compound	symmetry	system	theory	unpaired-spin count for q = +1	unpaired-spin count for q = 0
YAl3N4	Cm	Hf on Al's site, an ordered alloy, on the 2a site with 4 N neighbours at a mean 1.95 Å	r2SCAN	0.0	1